DFT results

PBEsol predicts that YScTa2O8 (P2) has a mixing enthalpy with respect to P2/c ScTaO₄ and P2/c YTaO₄ of 21.51 meV/atom.